Calculated properties

FrSnS$_{3}$ [#2] / r2SCAN with spin–orbit coupling / valence spin splitting 0.00 meV / valence spin splitting coefficient α 0.00 eV Å / conduction spin splitting 0.00 meV / conduction spin splitting coefficient α 0.00 eV Å